First-principles data

Formula	Case	Method	Remark	Segregation energy from a substitutional site in bulk Cu (negative if bound) (most stable site) [eV]
Bi at the Σ5 (001) twist grain boundary in fcc Cu	one solute atom per 0.64 nm²	r²SCAN	this method missed its lab check	-1.09